Computed values

r²SCAN predicts that a Ga atom (neighbours O at 1.90, 1.91, 1.95, 2.06 and 2.15 Å; nearest metal In at 3.11 Å; 2.55 Å from the defect) at interstitial H (charge +1; as a hydroxyl; nearest metals Zn at 2.5 Å, Ga at 2.6 Å, Zn at 2.6 Å, In at 2.6 Å and In at 2.8 Å) in amorphous InGaZnO4 of low density (4.75 g/cm³) (remark: such values missed their lab check; a learned potential made the glass) has a gallium-71 quadrupolar coupling C_Q of 15.3 MHz and an asymmetry η_Q of the quadrupole coupling tensor of 0.28.